Simulation summary

compound; symmetry; theory; result
RbK2IrH6; Fm-3m, #225; r2SCAN shifted to the HSE06 gap + SOC; "direct optical absorption onset E_onset at 10 μm⁻¹ 5.80 eV; direct optical absorption coefficient α at λ = 589 nm 0.00 per μm; maximum theoretical PV efficiency for a 0.5-micrometer-thick absorber (direct absorption only) 0.0 %"
EuAlF6; Fm-3m, #225; r2SCAN shifted to the HSE06 gap; "direct optical absorption onset E_onset at 10 μm⁻¹ 11.84 eV; direct optical absorption coefficient α at λ = 589 nm 0.00 per μm; maximum theoretical PV efficiency for a 0.5-micrometer-thick absorber (direct absorption only) 0.0 %"
Rb4LiNp3O12; Im-3m, #229; r2SCAN shifted to the HSE06 gap; "direct optical absorption onset E_onset at 10 μm⁻¹ 4.43 eV; direct optical absorption coefficient α at λ = 589 nm 0.00 per μm; maximum theoretical PV efficiency for a 0.5-micrometer-thick absorber (direct absorption only) 0.2 %"
Ba2PuZrO6; Fm-3m; r2SCAN shifted to the HSE06 gap; "direct optical absorption onset E_onset at 10 μm⁻¹ 5.23 eV; direct optical absorption coefficient α at λ = 589 nm 0.00 per μm; maximum theoretical PV efficiency for a 0.5-micrometer-thick absorber (direct absorption only) 0.0 %"
cubic double perovskite Sr2ScTaO6; -; r2SCAN shifted to the HSE06 gap; "direct optical absorption onset E_onset at 10 μm⁻¹ 5.54 eV; direct optical absorption coefficient α at λ = 589 nm 0.00 per μm; maximum theoretical PV efficiency for a 0.5-micrometer-thick absorber (direct absorption only) 0.0 %"
Cs2AuICl6; I4/mmm; r2SCAN+rVV10 shifted to the HSE06 gap; "direct optical absorption onset E_onset at 10 μm⁻¹ 1.03 eV; maximum theoretical PV efficiency for a 0.5-micrometer-thick absorber (direct absorption only) 22.1 %"
NaBrO3; P213; r2SCAN shifted to the HSE06 gap; "direct optical absorption onset E_onset at 10 μm⁻¹ 6.35 eV; direct optical absorption coefficient α at λ = 589 nm 0.00 per μm; maximum theoretical PV efficiency for a 0.5-micrometer-thick absorber (direct absorption only) 0.0 %"
LiSr2IO6; Fm-3m, #225; r2SCAN shifted to the HSE06 gap; "direct optical absorption onset E_onset at 10 μm⁻¹ 5.86 eV; direct optical absorption coefficient α at λ = 589 nm 0.00 per μm; maximum theoretical PV efficiency for a 0.5-micrometer-thick absorber (direct absorption only) 0.0 %"
Cs2MnSnCl6; Fm-3m; r2SCAN+U+rVV10 shifted to the HSE06 gap; "direct optical absorption onset E_onset at 10 μm⁻¹ 4.04 eV; direct optical absorption coefficient α at λ = 589 nm 0.00 per μm; maximum theoretical PV efficiency for a 0.5-micrometer-thick absorber (direct absorption only) 0.8 %"
Rb2LiSbF6; Fm-3m, #225; r2SCAN shifted to the HSE06 gap + SOC; "direct optical absorption onset E_onset at 10 μm⁻¹ 5.61 eV; direct optical absorption coefficient α at λ = 589 nm 0.00 per μm; maximum theoretical PV efficiency for a 0.5-micrometer-thick absorber (direct absorption only) 0.0 %"
elpasolite Cs2NaTmBr6; -; r2SCAN+rVV10 shifted to the HSE06 gap; "direct optical absorption onset E_onset at 10 μm⁻¹ 6.03 eV; direct optical absorption coefficient α at λ = 589 nm 0.00 per μm; maximum theoretical PV efficiency for a 0.5-micrometer-thick absorber (direct absorption only) 0.0 %"